{"formula": "substitutional P on the Al site of the Σ9(221)[11̄0] symmetric tilt grain boundary in CsCl-type NiAl", "case": "1.35 solutes per nm² of boundary", "xc": "r2SCAN", "remark": "a lower structure may exist", "shortest P-Ni distance [Å]": 2.20, "shortest P-Al distance [Å]": 2.55, "Bader charge of the P solute [e]": -0.85, "expansion normal to the boundary, relative to the clean one [Å]": -0.03}